First-principles data

Task: estimate the LDA result for cubic BAs (space group F-43m) (at 6 GPa).
Answer: conduction-band effective mass 0.29 m₀

Q: What does PET-OMAD-S (machine-learned potential) give for MgSiSe3 (space group R-3)?
A: The C44 is 26.50 GPa, the ν_H is 0.298, the longitudinal wave velocity of the polycrystalline aggregate is 4.875 km/s, the isotropic aggregate V_S is 2.614 km/s and the Debye temperature from elastic wave velocities is 315.3 K.

Task: estimate the PBE result for rhombohedral Al4C3 (space group R-3m) (at 20 GPa).
Answer: calculated direct band gap 2.000 eV

Q: What does PBEsol give for Sc2InN3 (space group I4/mmm) (+1.5% biaxial strain in the (001) plane, other dimensions held)?
A: The strain energy is 7.153 meV atom⁻¹ and the average in-plane stress (tensile positive) is 6.563 GPa.

Q: What does r²SCAN give for CaRu2P2 (space group I4/mmm)?
A: The out-of-plane (c-axis) ρλ product is 14.43 10⁻¹⁶ Ω m².

Task: estimate the PBEsol result for hcp Zn (+1.2% uniaxial strain along [11-20]) (remark: doubtful: the k-mesh, or the interpolation on it, may be too coarse).
Answer: strain energy 1.036 meV atom⁻¹ and σ (uniaxial, tension positive) 1.929 GPa

Q: What does AM05 give for half-Heusler ZrCoSb (on the lattice of ZrCoBi)?
A: The maximum spin magnetic moment on a single atom is 0.000 Bohr magnetons.

Task: estimate the revPBE result for AgCuIn (space group F-43m).
Answer: lowest optical-branch frequency at the BZ center (negative for an imaginary mode) 106.3 1/cm